Compound & Space group & Method & Mean Bader charge (Ba) [e] & Mean Bader charge (Pd) [e] & Mean Bader charge (In) [e] \\
\hline
Ba3Pd4In7 & C2/m & r2SCAN meta-GGA & 1.20 & -0.93 & 0.02 \\